Simulation summary

compound  case  functional  remark  result
organosilicate glass (SiCOH) with 25% of its bridges as Si-CH2-Si (Si32C16O48H32 model)  reaction Si-O + H2S → Si-SH + H-O of one molecule with one Si-O bond, molecular precursor state at one scissile bond of 1.64 Å, chosen for a low-energy TS, Si to be attacked linked to 3 O and 1 C, leaving-group O linked to 2 Si at 135° to that bond  r2SCAN+rVV10  the glass is a bond-switching model  distance from the attacked Si to the leaving O 1.64 Å; distance from the attacked Si to the molecule's S 4.16 Å; distance from the molecule's S to the transferred H 1.34 Å; distance from the leaving O to the transferred H 2.40 Å
hydrogen-free a-SiOC containing 9 at.% carbon (Si42C10O64 cell)  reaction Si-O + CH3OH → Si-OCH3 + H-O of one molecule with one Si-O bond, at one 1.68 Å bond picked for a low product, with the attacked Si bonded to 3 O and 1 C, and the leaving O to 2 Si at an angle of 125° to the bond, in the product  r2SCAN+rVV10  the glass is a bond-switching model  distance from the attacked Si to the leaving O 3.52 Å; distance from the attacked Si to the molecule's O 1.63 Å; distance from the molecule's O to the transferred H 1.61 Å; distance from the leaving O to the transferred H 0.98 Å
borosilicate glass (BSG) with 4 B atoms per 15 Si atoms (Si30B8O72 cell)  reaction Si-O + HCl → Si-Cl + H-O of one molecule with one Si-O bond, at one 1.63 Å bond picked for a low product, with the attacked Si bonded to 4 O, and the leaving O to 1 B and 1 Si at an angle of 137° to the bond, with the molecule beside it, before it reacts  r2SCAN+rVV10  the glass is a bond-switching model  distance from the attacked Si to the leaving O 1.63 Å; distance from the attacked Si to the molecule's Cl 3.22 Å; distance from the molecule's Cl to the transferred H 1.28 Å; distance from the leaving O to the transferred H 2.42 Å
amorphous ZrSiO4  reaction Si-O + H2 → Si-H + H-O of one molecule with one Si-O bond, at one 1.67 Å bond picked as typical, with the attacked Si bonded to 4 O, and the leaving O to 1 Si and 2 Zr at angles of 126° and 129° to the bond, in the product  r2SCAN+rVV10  a learned potential made the glass  distance from the attacked Si to the leaving O 2.88 Å; distance from the attacked Si to the molecule's attacking H 1.49 Å; distance from the molecule's attacking H to the transferred H 1.17 Å; distance from the leaving O to the transferred H 1.01 Å
glassy Y2Si2O7  reaction Si-O + NH3 → Si-NH2 + H-O of one molecule with one Si-O bond, product, representative 1.64 Å bond, attacked Si with 4 O neighbours, leaving O with 1 Si + 2 Y neighbours at 121° and 128° to the bond  r2SCAN+rVV10  a learned potential made the glass; other bonds change too  distance from the attacked Si to the leaving O 4.02 Å; distance from the attacked Si to the molecule's N 1.78 Å; distance from the molecule's N to the transferred H 5.33 Å; distance from the leaving O to the transferred H 0.97 Å
SiO2 glass of ordinary density modelled by the bond-switching method  reaction Si-O + HBr → Si-Br + H-O of one molecule with one Si-O bond, in the final state of the reaction at Si in 4-fold O coordination, cleaving a typical 1.6 Å bond to O that linked 2 Si at an angle of 147°  r2SCAN+rVV10  the glass is a bond-switching model; the attacked bond doesn't fully break  distance from the attacked Si to the leaving O 1.78 Å; distance from the attacked Si to the molecule's Br 2.59 Å; distance from the molecule's Br to the transferred H 3.84 Å; distance from the leaving O to the transferred H 0.98 Å
amorphous Al2SiO5  reaction Si-O + HCl → Si-Cl + H-O of one molecule with one Si-O bond, at one 1.61 Å bond picked for a low product, with the attacked Si bonded to 4 O, and the leaving O to 1 Si and 1 Al at an angle of 113° to the bond, in the product  r2SCAN+rVV10  a learned potential made the glass; other bonds change too; the molecule splits at another bond first  distance from the attacked Si to the leaving O 3.32 Å; distance from the attacked Si to the molecule's Cl 2.02 Å; distance from the molecule's Cl to the transferred H 2.88 Å; distance from the leaving O to the transferred H 0.97 Å
amorphous Si4O5N2  reaction Si-O + HCl → Si-Cl + H-O of one molecule with one Si-O bond, at one 1.63 Å bond picked for a low transition state, with the attacked Si bonded to 3 O and 1 N, and the leaving O to 2 Si at an angle of 131° to the bond, in the product  r2SCAN+rVV10  a learned potential made the glass; the attacked bond doesn't fully break  distance from the attacked Si to the leaving O 1.80 Å; distance from the attacked Si to the molecule's Cl 2.29 Å; distance from the molecule's Cl to the transferred H 2.24 Å; distance from the leaving O to the transferred H 0.98 Å
glassy Hf2Si2O5N2  reaction Si-O + H2 → Si-H + H-O of one molecule with one Si-O bond, at one 1.64 Å bond picked for a low transition state, with the attacked Si bonded to 3 O and 1 N, and the leaving O to 1 Si and 2 Hf at angles of 90° and 138° to the bond, with the molecule beside it, before it reacts  r2SCAN+rVV10  a learned potential made the glass  distance from the attacked Si to the leaving O 1.64 Å; distance from the attacked Si to the molecule's attacking H 3.01 Å; distance from the molecule's attacking H to the transferred H 0.75 Å; distance from the leaving O to the transferred H 2.35 Å